Calculations on SrSbO3 (P21/c) with r2SCAN meta-GGA yield a distance to the next valence band of 0.00 eV. With r2SCAN+U+rVV10, we obtain for Cl$_4$FrKMn (P2$_1$/m) a formation energy of -1.98 eV per atom. With r2SCAN meta-GGA, we obtain for LaCuAl11 (C2/m) a bulk modulus of 86 GPa. With r2SCAN meta-GGA, we obtain for AsCHf$_3$ (Cmcm) an absorption of a small sphere in water (400 to 700 nm) of 16 μm²/μm³ and an absorption of a small sphere in water (700 to 1350 nm) of 5.2 μm²/μm³. Calculations on Cl$_9$Cs$_3$Mn$_2$Na (P-3m1) with r2SCAN+U+rVV10 yield a magnetisation of 0.26 T and a spin polarisation at Fermi level of 100 %. With r2SCAN+U, we obtain for Mn$_3$Ni$_2$O$_{24}$P$_6$W (P1) a magnetic moment of 0.25 μB per atom. Calculations on BrNpO (P4/nmm) with r2SCAN+rVV10 shifted to the HSE06 gap yield an onset of direct absorption at 1 per μm of 2.86 eV, a theoretical onset above band gap of 0.19 eV, an onset of direct absorption at 10 per μm of 2.87 eV, a direct absorption at 589 nm of 0.00 per μm and an efficiency of an ideal solar cell 0.5 μm thick by direct absorption of 5.8 %. Calculations on MoRh4Pt4 (I4/mmm) with r2SCAN meta-GGA yield a mean Bader basin volume (Mo) of 11.8 Å³, a mean Bader basin volume (Rh) of 14.0 Å³ and a mean Bader basin volume (Pt) of 15.7 Å³. Calculations on Pd$_6$SbZn$_5$ (Cmmm) with r2SCAN meta-GGA yield a states at Fermi level with spin-orbit coupling of 0.36 per eV per atom. With r2SCAN with spin–orbit coupling, we obtain for CaLaAsSe (R3m) a r2SCAN gap with the coupling of 0.98 eV. Calculations on AlBaCu$_2$Se$_4$ (I222) with r2SCAN+rVV10 yield a mean interband ε2 from 800 to 2500 nm of 6.3. Calculations on Au$_3$La$_3$Mg$_2$Sn (Amm2) with r2SCAN meta-GGA yield a width of hyperbolic range of 0.00 eV and a mean interband ε2 from 800 to 2500 nm of 36. With r2SCAN with spin–orbit coupling, we obtain for Cl$_2$Na$_5$S$_4$Sb (Amm2) a valence spin splitting of 0.00 meV and a conduction spin splitting of 0.00 meV. With r2SCAN meta-GGA, we obtain for C$_2$CuSSc$_4$ (P-6m2) a field gradient Vzz (S) of 2.33 ×10²¹ V/m², a field gradient's asymmetry (S) of 0.00, a quadrupole coupling size (S) of 3.90 MHz and a highest NQR line (S) of 1.95 MHz. Calculations on K$_2$Pd$_2$Se$_4$U (C2/m) with r2SCAN+rVV10 yield a theoretical band gap with spin-orbit coupling of 0.00 eV. Calculations on Sr3Tl5 (Cmcm) with r2SCAN meta-GGA yield a plasma frequency of 2.77 eV, a rms Fermi velocity of 4.53 ×10⁵ m/s, a resistivity times mean free path of 30.6 ×10⁻¹⁶ Ω m², a lowest plasma frequency of 2.57 eV, a highest plasma frequency of 3.07 eV and a resistivity times mean free path along best axis of 26.3 ×10⁻¹⁶ Ω m². Calculations on Sc5Ga2Ge (I4/mcm) with r2SCAN meta-GGA yield a magnetisation of 0.057 T and a spin polarisation at Fermi level of 35 %. With r2SCAN+U, we obtain for AgNiF3 (R-3c) a mean Bader basin volume (Ag) of 17.8 Å³, a mean Bader basin volume (Ni) of 8.4 Å³ and a mean Bader basin volume (F) of 11.6 Å³. Calculations on Ba$_2$O$_6$SnTi (Fm-3m) with r2SCAN with spin–orbit coupling yield a valence split off energy of 0.018 eV, a valence spin splitting of 0.00 meV, a valence spin splitting coefficient α of 0.00 eV Å, a conduction spin splitting of 0.00 meV and a conduction spin splitting coefficient α of 0.00 eV Å. Calculations on KNiS$_4$U (P2$_1$/m) with r2SCAN meta-GGA yield a mean Bader basin volume (K) of 21.1 Å³, a mean Bader basin volume (Ni) of 11.9 Å³, a mean Bader basin volume (U) of 18.6 Å³ and a mean Bader basin volume (S) of 27.1 Å³. Calculations on As$_4$Ba$_2$Pd$_3$Sc (P-4m2) with r2SCAN meta-GGA yield a permittivity at 633 nm (ε1) of 5.4 and a permittivity at 633 nm (ε2) of 8.5. With r2SCAN meta-GGA, we obtain for PS$_2$Y$_3$ (Immm) a bulk modulus of 94 GPa. Calculations on Ag$_4$La$_5$Pt (P4/mmm) with r2SCAN meta-GGA yield a formation energy of -0.44 eV per atom. With r2SCAN meta-GGA, we obtain for Co2HfIn (Fm-3m) a bulk modulus of 146 GPa. With r2SCAN meta-GGA, we obtain for Ti10BSb6 (P-31m) a resistivity times mean free path along worst axis of 39.7 ×10⁻¹⁶ Ω m². Calculations on BaRuGe3 (I4mm) with r2SCAN meta-GGA yield a unscreened plasma energy of free electrons of 3.50 eV, a lowest plasmon of 12.81 eV, a plasmonic quality −ε1/ε2 at 633 nm of 0.54, a sunlight absorbed by an opaque piece of 41 %, a daylight through a 10 nm film of 35 % and a width of hyperbolic range of 0.00 eV. Calculations on Ba$_2$CrH$_6$ (Fm-3m) with r2SCAN meta-GGA yield a unscreened plasma energy of free electrons of 2.31 eV, a lowest plasmon of 1.35 eV, a width of clear window above plasmon of 0.00 eV, a sunlight absorbed by an opaque piece of 77 %, a daylight through a 10 nm film of 89 % and a mean interband ε2 from 800 to 2500 nm of 4.7. Calculations on In$_7$Pt$_2$Sc (I4/mmm) with r2SCAN meta-GGA yield a states at the Fermi level of 0.38 per eV per atom. Calculations on S$_4$SbTl$_3$ (P-1) with r2SCAN+rVV10 yield a theoretical band gap of 1.55 eV. Calculations on Cu$_2$Na$_2$Te$_4$Ti (C2/m) with r2SCAN+rVV10 yield a magnetic moment of 0.00 μB per atom. Calculations on BaCu$_2$SnS$_4$ (copper barium tin sulfide) (C2) with r2SCAN shifted to the HSE06 gap yield a theoretical onset above band gap of 0.06 eV, an onset of direct absorption at 10 per μm of 2.67 eV, a direct absorption at 589 nm of 0.00 per μm and an efficiency of an ideal solar cell 0.5 μm thick by direct absorption of 18.2 %. With r2SCAN+rVV10, we obtain for Mg(BC$_4$N$_4$)$_2$·6H$_2$O (P-1) a nearest neighbours (O–H) of 0.96 Å, a nearest neighbours (C–N) of 1.15 Å, a nearest neighbours (B–C) of 1.58 Å and a nearest neighbours (Mg–O) of 2.03 Å.